Task: estimate the PBEsol result for a (010) film of Ta3Mo2Rh (about 13 Å thick ({110} on the underlying cubic axes), with Cr for the outermost Mo).
Answer: E<sub>vac</sub> − E<sub>F</sub> 4.61 eV

Task: estimate the PET-OMat-S (machine-learned potential) result for cubic ZrIrPdAl (F-43m).
Answer: lowest optical-branch frequency at the BZ center (negative for an imaginary mode) 82.35 cm^-1

Q: What does r2SCAN give for Nb4AlC2P (P-6m2)?
A: The formation energy is -0.76 eV per atom.

Q: What does r2SCAN give for V2PdAgS4 (P-3m1)?
A: The density of states within about 0.2 eV of the Fermi energy is 0.402 states/eV per atom.

Task: estimate the HSE06 result for orthorhombic Ga<sub>2</sub>AsSb (Pmn2<sub>1</sub>).
Answer: theoretical minimum direct energy gap 0.608 eV
Experiment gives GaAs0.5Sb0.5 (alloy, F-43m) a band gap of 0.81 eV.

Q: What does r2SCAN give for Nb<sub>V</sub><sup>×</sup> (site 1 of 4) in trigonal ZrNb<sub>3</sub>V<sub>8</sub> (P3m1) (supercell size: 36 atoms, reference: pure elements)?
A: The defect formation energy is 0.33 eV.

Q: What does optB88-vdW give for Y3Sb2S (P-3m1)?
A: The density of states within about 0.2 eV of the Fermi energy is 0.297 states/eV per atom.

Task: estimate the LAK result for triclinic BaCuO<sub>4</sub> (P-1) (remark: doubtful: it includes the strain energy of another functional's geometry).
Answer: formation energy -1.37 eV per atom

Task: estimate the PBEsol result for the tetragonal MnAgZn (110) surface (P4/nmm) (3.9 Å thick).
Answer: density of states within about 0.2 eV of the Fermi energy 0.879 states/eV per atom

Task: estimate the HSE06 result for the (11-20) surface plane of rhombohedral potassium hexafluorophosphate (KPF<sub>6</sub>) (R-3) (14.6 Å thick).
Answer: IP 10.87 eV

Task: estimate the PET-MAD-S 1.6 (machine-learned potential) result for tetragonal CaRuCuSi<sub>2</sub> (I-4m2).
Answer: elastic stiffness coefficient c<sub>44</sub> 70.61 GPa, polycrystalline Poisson's ratio ν (Hill average) 0.285, longitudinal wave speed c<sub>L</sub> in a polycrystal 5.817 km/s, transverse sound velocity v<sub>t</sub> of the polycrystalline aggregate 3.188 km/s and Debye temperature (elastic) 418.0 K

Q: What does HISS give for the monoclinic MnCoPt<sub>2</sub>Ni<sub>2</sub> (001) surface (P2/m) (12.7 Å thick)?
A: The density of states within about 0.2 eV of the Fermi energy is 0.176 states/eV per atom, the spin polarisation near the Fermi level is 3.78 % and the maximum site-projected spin moment is 4.109 μ_B.

Task: estimate the HSE06 result for V<sub>Sb</sub><sup>×</sup> (4-fold site) in tetragonal Sr<sub>2</sub>Ni<sub>4</sub>SnSb<sub>3</sub> (P-4m2) (supercell size: 30 atoms, reference: pure elements) (remark: doubtful: it includes the strain energy of another functional's geometry).
Answer: defect formation energy 2.25 eV

Q: What does TASK give for the tetragonal Cd<sub>2</sub>ZnSeTe<sub>2</sub> (100) surface (I-4m2) (6.6 Å thick)?
A: The E<sub>vac</sub> − E<sub>CBM</sub> is 2.93 eV.

Q: What does PBEsol give for VMo2CrN4 (P-6m2)?
A: The density of states within about 0.4 eV of the Fermi energy is 0.475 states/eV per atom.

Task: estimate the AM05 result for Ta<sub>Y</sub> in 2H-YCuO<sub>2</sub> (25% Ta-doped) (remark: doubtful).
Answer: M<sub>tot</sub> per cell 0.368 μ_B and maximum site-projected spin moment 0.243 μ_B

Task: estimate the HSE06 result for an isolated sheet of monoclinic SnGeBi<sub>4</sub>Te<sub>8</sub> (P2/m) (1 layer thick).
Answer: average electron effective mass 0.11 m_e

Q: What does r2SCAN give for Ga<sub>Mg</sub> in cubic magnesium peroxide (MgO<sub>2</sub>) (Pa-3) (1-in-16 replacement)?
A: The M<sub>tot</sub> per cell is 1 μ_B and the maximum site-projected spin moment is 0.066 μ_B.

Task: estimate the HSE06 result for Ge2Sn2Se3Te (Amm2).
Answer: theoretical energy band gap 0.51 eV

Task: estimate the PBEsol result for the (11-20) surface of PtSeTe (P3m1) (5.9 Å film).
Answer: density of states within about 0.2 eV of the Fermi energy 0.365 states/eV per atom

Q: What does r2SCAN give for tetragonal SrCaCr<sub>2</sub>O<sub>8</sub> (I-4m2)?
A: The formation energy is -2.53 eV per atom.

Q: What does PET-OMAD-S (machine-learned potential) give for the (11-20) surface of LiSn3BiTe5 (R3m) (8.8 Å film)?
A: The γ<sub>surf</sub> is 0.31 J m⁻².

Task: estimate the vdW-DF3-opt1 result for the monoclinic Au<sub>8</sub>InSn<sub>2</sub> (100) surface (C2/m) (22.1 Å thick).
Answer: density of states within about 0.2 eV of the Fermi energy 0.358 states/eV per atom

Q: What does r2SCAN+rVV10+SOC give for tetragonal Ru<sub>4</sub>Zn<sub>2</sub>SnGe (P4/mmm)?
A: The density of states within about 0.4 eV of the Fermi energy is 0.866 states/eV per atom.

Task: estimate the r2SCAN result for monoclinic Cu<sub>4</sub>SnGeTe<sub>6</sub> (Cm).
Answer: volume 27.8 Å^3/atom

Task: estimate the vdW-DF-cx result for Al<sub>Pt</sub> (11-fold site) in β-diplatinum silicide (8.33% Al-doped).
Answer: density of states within about 0.4 eV of the Fermi energy 0.218 states/eV per atom

Task: estimate the PBEsol result for monoclinic Mg<sub>15</sub>Rh<sub>3</sub>Cu<sub>2</sub>Hg (C2/m).
Answer: volume 19.1 Å^3/atom

Task: estimate the PBEsol result for V<sub>C</sub><sup>×</sup> (next to 4 Sc and 2 Ta) in orthorhombic ScTaC<sub>2</sub> (Pmmn) (simulation box of 32 atoms).
Answer: density of states within about 0.4 eV of the Fermi energy 0.217 states/eV per atom

Task: estimate the LDA result for the tetragonal MoNi<sub>2</sub>Cu (110) surface (P4/mmm) (5.5 Å thick) (remark: doubtful: it includes the strain energy of another functional's geometry).
Answer: γ<sub>surf</sub> 2.86 J m⁻²

Q: What does r2SCAN give for V<sub>Ge</sub><sup>×</sup> in hexagonal Y<sub>2</sub>NiGe<sub>3</sub> (P6/mmm) (supercell size: 24 atoms, reference: pure elements)?
A: The defect formation energy is 1.92 eV.

Task: estimate the HISS result for Zr2TiPd5 (I4/mmm) (remark: doubtful: it includes the strain energy of another functional's geometry).
Answer: enthalpy of mixing ΔH<sub>mix</sub> from the P4/mmm end members Ti<sub>3</sub>Pd<sub>5</sub> and Zr<sub>3</sub>Pd<sub>5</sub> 6.189 meV per atom

Q: What does HSE06 give for monoclinic Au<sub>4</sub>ZnCdSi<sub>2</sub>Se<sub>8</sub> (Pm)?
A: The theoretical energy band gap is 1.71 eV.